Simulation summary

Crystal & Space group & Case & Theory & Result \\
\hline
AlSc$_4$N$_3$ & No. 63 & - & r²SCAN & volume per atom 13.5 Å³/atom \\
Al$_{24}$Pt$_9$Y$_4$ & No. 2 & (03$\bar{1}$) slab & r²SCAN & workfunction 4.41 eV \\
HgBa$_3$Te$_2$Se$_2$ & No. 12 & - & r2SCAN+rVV10 & heat of formation -1.70 eV atom⁻¹ \\
Sn$_2$Ti$_5$B$_8$ & No. 187 & - & r²SCAN & shear elastic modulus 157 GPa; elastic modulus 366 GPa \\